* Ni2ZnCa2 (Immm), -0.8% biaxial strain in the (100) plane: SevenNet-l3i5 (machine-learned potential) strain energy per atom 0.650 meV atom⁻¹, average in-plane stress (tensile positive) -0.695 GPa